First-principles data

otherwise H-covered Si(001)-2×1, reaction SiF4(g) → SiF3* + F* (dissociative adsorption) at the two atoms of one dimer (bare Si and bare Si), 2.36 nm² cell
functional: transition-state theory on HSE06-D3(BJ)//r2SCAN+rVV10 with a ωB97M-V cluster correction
remark: r2SCAN+rVV10 missed its lab check on barriers
log10 of the rate of crossing the barrier in s⁻¹ (from the gas at 1 Torr, per free site, 400 °C): 1.9
log10 of the rate of crossing the barrier in s⁻¹ (from the gas at 1 Torr, per free site, 600 °C): 2.0
log10 of the rate of crossing the barrier in s⁻¹ (from the gas at 1 Torr, per free site, 800 °C): 2.2
log10 of the rate of crossing the barrier in s⁻¹ (from the gas at 1 Torr, per free site, 1000 °C): 2.3
log10 of the rate constant of crossing the barrier in s⁻¹ (from the adsorbed state, 400 °C): 10.1
log10 of the rate constant of crossing the barrier in s⁻¹ (from the adsorbed state, 600 °C): 10.5

α-cristobalite SiO2(101) with 4.9 single silanols per nm², reaction Hf-O-H* + ZnEt2 → Hf-O-ZnEt* + C2H6 (next cycle's ligand exchange; following O-H* + HfCl4 → O-HfCl3* + HCl and then O-HfCl3* + H2O → O-HfCl2(OH)* + HCl and then O-HfCl2(OH)* + H2O → O-HfCl(OH)2* + HCl and then O-HfCl(OH)2* + H2O → O-Hf(OH)3* + HCl; the grafted Hf is bonded to one O and one OH of the surface), 1.63 nm² cell
functional: transition-state theory on r2SCAN+rVV10
remark: this method missed its lab check on barriers
log10 of the rate of crossing the barrier in s⁻¹ (from the gas at 1 Torr, per free site, 100 °C): 1.1
log10 of the rate of crossing the barrier in s⁻¹ (from the gas at 1 Torr, per free site, 200 °C): 1.0
log10 of the rate of crossing the barrier in s⁻¹ (from the gas at 1 Torr, per free site, 300 °C): 1.0
log10 of the rate of crossing the barrier in s⁻¹ (from the gas at 1 Torr, per free site, 400 °C): 0.9
log10 of the rate constant of crossing the barrier in s⁻¹ (from the adsorbed state, 100 °C): 4.1
log10 of the rate constant of crossing the barrier in s⁻¹ (from the adsorbed state, 200 °C): 6.0